Calculated properties

Within r²SCAN, KHgAs (space group #194) is found to have a magnetic moment per atom of 0.00 μB per atom.

SiI2 (space group P-1) was studied in r2SCAN+rVV10, where its magnetic moment per atom equals 0.00 μB per atom.